Within PBE, brunogeierite (iron orthogermanate) (remark: doubtful: it includes the strain energy of another functional's geometry) is found to have a formation energy from the elements of -1.2 eV/atom.
Within PBE, wurtzite aluminum phosphide [#186] is found to have a formation energy from the elements of -0.6 eV/atom. In experiments on AlP (F-43m), the formation enthalpy is -166.5 kJ/mol (single crystal, 298 K).
Sb$_4$Se$_3$TeS$_2$ [#8] was studied in PBEsol+D3, where its formation energy from the elements equals -0.3 eV/atom.
Li2AlInSe4 [I-4] was studied in RPBE, where its formation energy from the elements equals -1.0 eV/atom.
Within PET-MAD-S 1.6+D3(BJ) (machine-learned potential), In3PAsSb [P3m1] is found to have a formation energy from the elements of -0.3 eV/atom.
Pt$_3$PdGe$_2$Si$_2$ [#6] was studied in PBE (remark: doubtful: it includes the strain energy of another functional's geometry), where its formation energy from the elements equals -0.5 eV/atom.
Within PET-OMAD-S+D3(BJ) (machine-learned potential), Sn3SSe5 [Cm] is found to have a formation energy from the elements of -0.4 eV/atom.
SnCd$_4$SiO$_8$ [#216] was studied in SevenNet-0 (machine-learned potential), where its formation energy from the elements equals -1.5 eV/atom.
Ni$_2$CoFe$_3$ [#12] was studied in PBEsol (remark: doubtful: it includes the strain energy of another functional's geometry), where its formation energy from the elements equals 0.0 eV/atom.
Within MACE-MPA-0 (machine-learned potential), NiCuZn2 [P4/mmm] is found to have a formation energy from the elements of -0.2 eV/atom.
Within PBEsol, WGeSn [#12] is found to have a formation energy from the elements of 0.2 eV/atom.
AlCoRuNb [#99] was studied in PBE (remark: doubtful: it includes the strain energy of another functional's geometry), where its formation energy from the elements equals -0.4 eV/atom.
Within PBE, GeSn$_2$N$_4$ [#11] (remark: doubtful: it includes the strain energy of another functional's geometry) is found to have a formation energy from the elements of 0.3 eV/atom.
ZrHf$_2$S$_6$ [#12] was studied in PET-OMAD-S+D3(BJ) (machine-learned potential), where its formation energy from the elements equals -1.7 eV/atom.
Within r2SCAN+SOC, Ta2C [R-3m] (remark: doubtful: it includes the strain energy of another functional's geometry) is found to have a formation energy from the elements of -0.6 eV/atom. In experiments on Ta2C (P-3m1), the formation enthalpy is -197.5 kJ/mol (298 K).
Within PBE, a free-standing 2D crystal of Pt$_4$Se$_3$S$_3$Te$_2$ (remark: doubtful: it includes the strain energy of another functional's geometry) is found to have a formation energy from the elements of -0.3 eV/atom.
Ti$_2$ZrHfN$_4$O$_2$ [#1] was studied in PBE, where its formation energy from the elements equals -2.0 eV/atom.
Within PBEsol, AlGaS$_3$ [#12] is found to have a formation energy from the elements of -0.9 eV/atom.
Sr-122 [#139] was studied in SevenNet-0 (machine-learned potential), where its formation energy from the elements equals -0.6 eV/atom.
Within SevenNet-l3i5+D3(BJ) (machine-learned potential), SnHf$_2$S$_2$Se$_4$ [#8] is found to have a formation energy from the elements of -1.1 eV/atom.
Mg3TeSe2 [Cmc21] was studied in MACE-MPA-0 (machine-learned potential), where its formation energy from the elements equals -1.1 eV/atom.
Ga$_2$In$_6$Se$_5$S$_3$ [#156] was studied in LDA (remark: doubtful: it includes the strain energy of another functional's geometry), where its formation energy from the elements equals -0.6 eV/atom.
Within r²SCAN, Zn5CdS2Se4 [R3] is found to have a formation energy from the elements of -0.8 eV/atom.
Within PBE, a sheet of InGa3S4 is found to have a formation energy from the elements of -0.6 eV/atom.